First-principles data

crystal & case & method & remark & result \\
\hline
CH2C(O)CHCCH* fragmentation step giving CH2C(O)CHC* + CH* on an Mo(110) slab & - & optB88-vdW//rev-vdW-DF2 & the same calculation in rev-vdW-DF2 missed its lab check & forward activation barrier from the adsorbed reactant 0.95 eV \\
reaction Ru(acac)(CO)* → Ru(CO)* + acac* on Al-terminated RuAl(100) & acac: acetylacetonate & optB88-vdW//rev-vdW-DF2 & the same calculation in rev-vdW-DF2 missed its lab check; the top lies below the separated reactants or products & forward activation barrier from the adsorbed reactant 0.26 eV \\
BH2Cl* → BH2* + Cl* on Rh(211) & - & optB88-vdW//rev-vdW-DF2 & the same calculation in rev-vdW-DF2 missed its lab check & forward activation barrier from the adsorbed reactant 0.22 eV; energy of the activated complex relative to the reactant in the gas phase -2.10 eV \\
the reaction CCHC(C)CHCHCC* → CCHCHC(C)CHC* + C* on Ru(0001) & - & RPBE//rev-vdW-DF2 & - & forward activation barrier from the adsorbed reactant 0.77 eV \\